{"formula": "HCOO_ad on the molybdenum (321) facet already bearing Cp ligands at a surface density of 2.4 nm⁻²", "case": "1.67 nm² cell", "xc": "rev-vdW-DF2", "remark": "this method missed its lab check on clean surfaces; the layer has a lower arrangement that the search missed; the clean surface's cell may differ in width", "change in adsorption energy from the clean surface (positive if weaker) [eV]": 0.15}
{"formula": "(0001) face of beta-Si₃N₄ carrying 6.0 NH₂ sites and 6.0 NH sites per nm²", "case": "band of the bend of CH bonded to two C and Ru (mixed with the C-C stretch of CH bonded to two C and Ru; the 3rd highest in wavenumber of 4 such; 2 modes per cell) at the reacting site after the step N-H* + RuCp2 → N-Ru(C5H5)* + CpH, 1.5 nm² cell", "xc": "r2SCAN+rVV10", "remark": "not checked against measurements; the product may have lower forms", "infrared intensity (per cell, field normal to the surface) [km/mol]": 9.4}
{"formula": "OH-terminated SiO₂(101) (α-cristobalite, single silanols, 4.9 OH nm⁻²)", "case": "etch step (*O)3SiF + H2O(g) → (*O)2SiF(OH) + *OH (H2O breaking the Si-O back bond; biaxially strained by +2%), 1.70 nm² cell", "xc": "transition-state theory on r2SCAN+rVV10", "remark": "this method missed its lab check on barriers; a higher saddle may lie on the way", "log10 of the rate of crossing the barrier in s⁻¹ (from the gas at 1 Torr, per free site, 250 °C)": -6.4, "log10 of the rate of crossing the barrier in s⁻¹ (from the gas at 1 Torr, per free site, 600 °C)": -2.9, "log10 of the rate constant of crossing the barrier in s⁻¹ (from the adsorbed state, 25 °C)": -13.1, "log10 of the rate constant of crossing the barrier in s⁻¹ (from the adsorbed state, 250 °C)": -2.1, "log10 of the rate constant of crossing the barrier in s⁻¹ (from the adsorbed state, 600 °C)": 3.7}
{"formula": "AlMe2(OiPr) adsorbed on amorphous Al2O3 with 7.2 F per nm²", "case": "coverage 0.90 per nm², intact", "xc": "HSE06-D3//r2SCAN+rVV10", "remark": "not checked against measurements; one small patch, and a learned potential made the glass; counts from the monomer, though the vapour can be largely dimers; the surface is metastable, as it has a lower form; a bond of the surface opens", "adsorption energy (negative if bound) [eV]": -2.81}
{"formula": "volume diffusion of tungsten in iridium", "xc": "PBEsol", "remark": "the same calculation in r2SCAN missed its lab check", "migration barrier of the pair of substitutional W and a vacancy on Ir sites [eV]": 3.34}
{"formula": "subsurface H_i at the Al-terminated γ-TiAl(110) surface", "case": "indices of the four-atom cell, the most weakly bound atom of an adsorbed layer of 10.2 H atoms/nm² (7 per cell), with the others left on the surface, most stable site up to 2.15 Å deep", "xc": "rev-vdW-DF2", "remark": "this method missed its lab check on pure metals", "energy relative to H on the surface [eV]": 0.26}
{"formula": "monoclinic hafnium dioxide", "case": "Hᵢ-Nb(Hf) associate, net spin 0 μB at charge 0 and 1 μB at charge -1", "xc": "HISS", "remark": "such values missed their lab check", "vertical emission energy if radiative (electron capture at charge 0) [eV]": 0.86, "vertical photoionization energy (electron release from charge -1) [eV]": 2.83}
{"formula": "bixbyite In2O3", "sg": "Ia-3", "case": "Ga on In's site next to a vacancy of In, on the In site with 6 O neighbours at a mean 2.19 Å and the In site with 6 O neighbours at a mean 2.19 Å, net spin 2 μB at charge +1 and 1 μB at charge 0", "xc": "r²SCAN", "remark": "the same atoms are lower as another defect; such barriers missed their lab check, and real ones can be far lower", "classical capture barrier from the configuration-coordinate curves (electron capture at charge +1) [eV]": 0.45, "Marcus capture barrier (electron capture at charge +1) [eV]": 0.59}
{"formula": "α-gallium(III) nitride", "case": "P(N)-Ca(Ga) associate, net spin 1 μB at charge +2 and 0 μB at charge +1, in a metastable form at charge +2", "xc": "HSE06", "remark": "it has rearranged away from the named sites; one charge is never the lowest (negative U)", "transition level above valence band (+2/+1) [eV]": 0.06, "transition level below conduction band (+2/+1) [eV]": 3.16}
{"formula": "4H-SiC", "sg": "P63mc", "case": "Mg on Si's site next to Mg on Si's site, 4H polytype, charge -1, spin 3/2, on the hexagonal site of Si and the quasi-cubic site of Si, about C1 symmetry, nucleus: Mg with 4 C at 2.05 to 2.15 Å, part of the defect, 2.09 Å from the atom with the most spin", "xc": "DD-PBE0 on HSE06 geometries", "quadrupole coupling eQVzz/h of ²⁵Mg [MHz]": -12.0, "net spin on the atom (in its Voronoi cell) [electrons]": 0.072}
{"formula": "amorphous In-Ga oxide (In:Ga = 1:2)", "case": "In atom (bonded to 6 O; to 5 O without the defect; 2.28 Å from the defect) at an O vacancy holding two H (charge +2; as one H on metal and a hydroxyl; the missing O was bonded to 2 In and 1 Ga; nearest metals Ga at 1.9 Å, In at 2.3 Å, In at 2.4 Å, In at 3.4 Å and Ga at 3.5 Å)", "xc": "r²SCAN", "remark": "not checked against measurements; a learned potential made the glass; includes a lasting rearrangement of the glass; without the cell's charged background, about 0.2 eV higher per unit of positive charge; with the core hole its sign may differ", "initial-state In 1s binding-energy shift (relative to its element's mean in the defect-free film) [eV]": 0.43, "initial-state In 1s binding-energy shift (relative to the same atom without the defect) [eV]": 0.43}
{"formula": "HCN* → CH* + N* on Pt(111)", "xc": "harmonic transition-state theory on optB88-vdW//rev-vdW-DF2", "remark": "the same calculation in rev-vdW-DF2 missed its lab check on barriers", "log10 of the forward rate constant in s⁻¹ (200 °C)": -3.9, "log10 of the forward rate constant in s⁻¹ (300 °C)": -1.0, "log10 of the forward rate constant in s⁻¹ (400 °C)": 1.0, "log10 of the backward rate constant in s⁻¹ (300 °C, per site at unit coverages)": -3.6, "log10 of the reaction probability per collision from the gas (300 °C)": -8.6}